DFT results

formula  symmetry  case  functional  remark  E_form [eV]
CsKH2F4  I422  neutral Cs-on-K antisite, under +1.6% of biaxial strain in the (001) plane, 32-atom cell, from the pure elements  SevenNet-l3i5 (machine-learned potential)  -  -0.2
ordered In2Te2.5S0.5  No. 8  neutral missing tellurium atom (site 3 of 3), 30-atom simulation cell, with respect to the elemental phases  DFT-PBE  doubtful: it includes the strain energy of another functional's geometry  0.7
ordered ZnS0.75Se0.25  No. 156  neutral missing sulfur atom (site 1 of 3), 32-atom simulation cell, with respect to the elemental phases  PBEsol+D3  doubtful: it includes the strain energy of another functional's geometry  4.4
ordered PtS0.5Se1.5  No. 6  neutral missing sulfur atom, 24-atom simulation cell, with respect to the elemental phases  vdW-DF-C09  doubtful: it includes the strain energy of another functional's geometry  2.4
potassium tetrafluoroaurate  No. 140  neutral missing potassium atom, 24-atom simulation cell, with respect to the elemental phases  PBE+D3(BJ)  doubtful: it includes the strain energy of another functional's geometry  6.7
Li2Si  R-3m  neutral Si vacancy, 24-atom cell, Si-rich  DFT-r2SCAN  -  1.2
monoclinic hafnium oxide  No. 14  neutral missing hafnium atom, 24-atom supercell, O-rich conditions  MACE-MPA-0 (machine-learned potential)  -  4.8
alpha-molybdenum disilicide  No. 139  neutral oxygen interstitial, 27-atom supercell, Si-rich conditions  DFT-PBEsol  -  1.8